First-principles data

According to PBEsol+D3, ordered Cs0.25Rb0.75Cl (No. 221) (remark: doubtful: it includes the strain energy of another functional's geometry) has an enthalpy of mixing ΔH_mix from the Fm-3m end members CsCl and RbCl of 10.24 meV per atom.

According to PW91, ordered Cs0.75Rb0.25Cl (No. 221) (remark: doubtful: it includes the strain energy of another functional's geometry) has an enthalpy of mixing ΔH_mix from the Fm-3m end members CsCl and RbCl of 6.867 meV per atom.